DFT results

Calculations on a nearest-neighbor Cl_O–Ga_Zr pair in baddeleyite (ZrO2) (charge -2, on the O site with 3 Zr at 2.05 to 2.16 Å, atom: Cl with 1 Ga at 2.54 Å, 4 Zr at 2.56 to 3.11 Å and 9 O at 2.75 to 3.10 Å, part of the defect) with PBEsol ΔSCF on r²SCAN geometries (remark: such values missed their lab check, which had only other elements) yield a Cl 2p XPS chemical shift vs. Cl on the O site (q = +1) of -1.20 eV.